First-principles data

Task: estimate the ωB97X-D3(BJ) result for gaseous Pt(CO)3(NMe3)⁺ (doublet, cation of: tricarbonyl(trimethylamine)platinum).
Answer: shortest central atom–ligand distance d(Pt–C) 1.966 Å, longest centre–ligand distance r_max(Pt–C) 2.004 Å, r(Pt-N) 2.234 Å, min ∠C-Pt-C 94 degrees, largest ∠C–Pt–C 150 degrees and smallest ∠(C–Pt–N) 92 degrees